Computed values

Q: What does B3LYP-D4/C-PCM give for the second TS in the aqueous W-O bond-breaking reaction between HF and the WO2(OH)-OWO2OH cluster model of WO3 (2 further explicit waters, etchant at 1 mol/L, a path on which the metal first binds the new group; at this point: 2 H transfers)?
A: The r(W–O_leaving) is 2.338 Å and the magnitude of the imaginary vibrational frequency is 631 cm^-1.